DFT results

RuAl7 (P-1)
functional: PET-OMAD-S (machine-learned potential)
Hill shear modulus: 41.47 GPa
Young's modulus (Voigt–Reuss–Hill average): 110.0 GPa
Hill-averaged Poisson ratio: 0.326
polycrystalline P-wave velocity: 6.327 km/s
polycrystalline shear wave velocity: 3.218 km/s
Debye temperature ΘD from the average sound velocity: 435.1 K